DFT results

compound  method  remark  result
Fm-3m Al (111)/Fd-3m Gd2Sn2O7 (110) interface  r²SCAN+rVV10  -  d_min (film–substrate) 1.75 Å; interface dipole Δ -0.520 eV
InGaP2 (001)–Be interface  r²SCAN with HSE06 band edges  this method failed a lab check: a barrier's change between two contacts on one III–V crystal; this method failed a lab check: a barrier's change between two nitrides or other such compounds on Si or Ge  electron injection barrier 0.588 eV; hole injection barrier 1.15 eV
In0.5625Al0.4375As/GaAs0.1875Sb0.8125 on GaAs0.1875Sb0.8125(110)  HSE06 + spin-orbit coupling  -  conduction band offset ΔE_c (positive if lower in In0.5625Al0.4375As) 0.304 eV; valence band offset ΔE_v (positive if lower in GaAs0.1875Sb0.8125) -0.720 eV; computed band gap E_g of In0.5625Al0.4375As 0.960 eV; computed band gap E_g of GaAs0.1875Sb0.8125 0.544 eV
Pm-3m Ti3AlC(110) on Pnnm RuAs2(010)  r²SCAN+rVV10 with HSE06 band edges  this method failed a lab check: a barrier's change between two metals on one substrate  electron injection barrier 0.0462 eV; hole injection barrier 0.952 eV